V₂Fe₄Al₃ (P3̄m1) was studied in r²SCAN with spin–orbit coupling, where its V orbital moment for magnetization along [0.50 1 −0.84] equals -0.001 μB.